crystal & space group & theory & formation energy [eV per atom] \\
\hline
ScPd$_3$Au$_2$ & Cmmm, #65 & r²SCAN & -0.65 \\
Pb2ZnO5 & Cmcm & HSE & -0.89 \\
MgSbF$_5$ & P2$_1$/c, #14 & r2SCAN+rVV10 & -3.06 \\
La$_{16}$Si$_{23}$CO$_{72}$ & Cm, #8 & r²SCAN & -3.29 \\